At the HSE06 level, $\mathrm{F_{i}}$ in cubic CeO$_2$ (remark: the guest may have taken a host atom's site) shows a minimum F–Ce interatomic distance in charge state +3 of 2.42 Å and a minimum F–Ce interatomic distance in charge state +1 of 2.31 Å.